First-principles data

GaAlSi2As2 (space group P3m1) by an optimally tuned hybrid with spin-orbit coupling → computed band gap Eg 1.6 eV
tetragonal MgInAlS₄ (space group No. 82), bands: hse06, direction: fastest, kelvin: 300, field: 100, length: 50 by ensemble Monte Carlo (on r²SCAN's valleys corrected by HSE06) → average electron velocity over the first 50 nm at 100 kV/cm 1.29 10⁷ cm/s, μe along the field (Monte Carlo) 230 cm² V⁻¹ s⁻¹
rhombohedral LiVCl₆ (space group No. 148) by DD-RSH-CAM → computed band gap Eg 2.3 eV
orthorhombic MnGeO₄ (100) (space group No. 47) by r²SCAN (remark: may be polar) → specific surface energy 1.3 J/m^2
rhombohedral potassium metaantimonate (space group No. 148), temperature: 300 by Boltzmann equation in PET-MAD, on a structure that the potential relaxed and DFT didn't → relative coherence contribution to the lattice thermal conductivity at room temperature (BTE, machine-learned potential) 3.32 %, 4-phonon scattering normalised by total scattering for heat-transporting modes at room temperature (phonon Boltzmann equation, MLFF) 4.6 %, cutoff MFP giving half of the total lattice thermal conductivity at room temperature by the BTE with a machine-learned force field 39.0 nm, κ_lat (a axis, 300 K, MLIP-BTE) 7.93 W m-1 K-1, MLIP-based phonon thermal conductivity in the b direction at room temperature from Boltzmann transport theory 7.93 W m-1 K-1, c-axis phonon thermal conductivity κph at room temperature (Boltzmann transport equation, MLFF) 2.95 W m-1 K-1
orthorhombic Au₂Zn₃ (021) (space group No. 63) by r²SCAN+rVV10 → specific surface energy 1.2 J/m^2
cubic La₄Ge₃ (321) (space group No. 220) by r²SCAN → specific surface energy 1.0 J/m^2
tetragonal BaHfN₂ (space group No. 129) by HSEsol (remark: without LO-TO splitting) → ω_max(Γ) 736 cm⁻¹